First-principles data

Compound & Symmetry & Case & Theory & Remark & Result \\
\hline
Be$_{2}$ZnCdSe$_{4}$ & I-4 & - & DFT (PBEsol) & - & compression modulus 68 GPa \\
In$_{3}$Ga$_{2}$P$_{4}$Sb & Cm & - & HSE06 hybrid DFT & - & calculated density 4.821 g cm⁻³; average nearest-neighbor distance 2.453 Å; a-axis length 13.72 Å; unit cell dimension b 4.140 Å; lattice constant c 10.15 Å; conventional unit-cell parameter β 119.4 degrees \\
BaCaZn$_{2}$Ge$_{2}$ & P-3m1 & - & DFT (PBEsol) & doubtful & intrinsic resistivity at 300 K 94.3 micro-ohm cm \\
NaLi$_{3}$Sr$_{2}$Se$_{4}$ & Cm & - & r2SCAN meta-GGA & - & calculated density 3.627 g cm⁻³; average nearest-neighbor distance 2.745 Å; a-axis length 16.41 Å; unit cell dimension b 4.409 Å; lattice constant c 7.652 Å; conventional unit-cell parameter β 117.8 degrees \\
Y$_{2}$ScPt$_{6}$Pd$_{3}$ & C2/m & (010) biaxial strain, ε = -1.5% & r2SCAN meta-GGA & - & volume per atom 16.4 Å³/atom \\
CuCdAlS3 & Cm & +2% biaxial strain in the (001) plane, other dimensions held & MACE-MPA-0 (machine-learned potential) & - & energy relative to the unstrained structure 7.102 meV atom⁻¹; average in-plane stress (tensile positive) 2.583 GPa \\
RbCuS & Cmcm & - & r²SCAN+D4 & - & relative total energy (I4/mmm phase taken as zero) -17.83 meV atom⁻¹ \\
Hf$_{2}$ZrLiN & P4/mmm & - & r2SCAN meta-GGA & - & calculated density 8.925 g cm⁻³; average nearest-neighbor distance 2.394 Å; a-axis length 4.404 Å; lattice constant c 4.501 Å; average distance from the Li site to its 12 nearest neighbors 3.137 Å \\
ZnNi2Sb & Fm-3m & - & DFT-LDA & - & theoretical band gap 0.00 eV \\
TeSe$_{3}$O & P1 & (010) biaxial strain, ε = -1% & r²SCAN50 & - & volume per atom 28.0 Å³/atom \\
ZnPb$_{3}$S$_{4}$ & C2/m & - & DFT (PBEsol) & - & transverse acoustic velocity v$_{T}$ in polycrystalline form 1.560 km/s; elastic-constant Debye temperature T$_{D}$ 181.8 K \\
OsO$_{4}$ (osmium tetraoxide) & I-42m & under 8 GPa & rVV10 & - & theoretical band gap 2.65 eV \\
Sc$_{4}$AsSe$_{3}$ & Cmmm & - & DFT (PBEsol) & - & electronic DOS in a window of about ±0.2 eV centered on the Fermi energy 0.472 states/eV per atom; Voigt–Reuss–Hill shear modulus 50.41 GPa; polycrystalline Young's modulus (Hill) 127.3 GPa; Poisson's ratio from the Hill-averaged bulk and shear moduli 0.262; longitudinal sound velocity v$_{l}$ (polycrystalline) 5.499 km/s; transverse acoustic velocity v$_{T}$ in polycrystalline form 3.122 km/s \\
CaB$_{2}$HfO$_{6}$ & R-3c & - & r²SCAN+D3(BJ) & doubtful: it includes the strain energy of another functional's geometry & enthalpy of formation -3.21 eV per atom \\
ZrSi2CGe2 & Imm2 & - & HISS & - & theoretical band gap 0.00 eV \\
Ti$_{4}$AuC$_{2}$S & P-6m2 & - & DFT-LDA & - & electronic DOS in a window of about ±0.2 eV centered on the Fermi energy 0.590 states/eV per atom \\
La2InSbTe6 & Cm & - & optB86b-vdW & doubtful: it includes the strain energy of another functional's geometry & enthalpy of formation -0.79 eV per atom \\
GaAl$_{3}$N$_{4}$ & C2/m & - & PET-OMat-S (machine-learned potential) & - & lattice thermal conductivity (κ$_{xx}$ + κ$_{yy}$ + κ$_{zz}$)/3 at 300 K 18.93 W/m-K; mean phonon thermal conductivity κ$_{ph}$ at 300 K, excluding phonon-isotope scattering 19.03 W/m-K \\
GeSi$_{3}$ & I-42d & uniaxially strained by -3% along [100] & HSE06 hybrid DFT & - & lattice constant c 11.08 Å; calculated density 3.185 g cm⁻³; average nearest-neighbor distance 2.358 Å; shortest bond length from Ge to its first coordination sphere 2.392 Å; first-shell Ge bond distance (max.) 2.392 Å; mean lateral strain ε$_{lat}$ 0.850 % \\
Cu2CdSiS2Se2 & Fmm2 & at 2 GPa & DFT (PBEsol) & without LO-TO splitting & ω$_{max}$(Γ) 472 cm^-1 \\
In$_{3}$GaAl$_{2}$P$_{6}$ & Pmm2 & - & DFT (PBEsol) & without LO-TO splitting & ω$_{max}$(Γ) 418 cm^-1 \\
RbAgSe & P4/nmm & - & DFT-LDA & - & lowest zone-centre optic mode frequency (negative when imaginary) 26.45 cm^-1 \\
YCuP$_{2}$ & I-4m2 & - & TM & - & theoretical band gap 0.00 eV \\
LaPdInGa$_{2}$ & I-4m2 & - & r²SCAN+SOC & - & electronic DOS in a window of about ±0.2 eV centered on the Fermi energy 0.402 states/eV per atom \\